Computed values

C10H4Sb2S2 [P2_1/c] by r²SCAN+D4 → cell volume per atom 15.0 A^3/atom
LaRu2GeSi [I4mm] by PBEsol+DMFT → maximum long-time d-shell magnetic moment in the paramagnetic phase 0.022 μ_B, maximum short-time (τ = 0) d-shell moment 1.449 μ_B, m*/m_band 1.083